Au2Cu3 (space group R-3m), (0001) surface, 3.6 Å film by PBEsol+SOC (remark: doubtful: the k-mesh, or the interpolation on it, may be too coarse) => DOS near EF (about ±0.2 eV) 0.539 states/eV per atom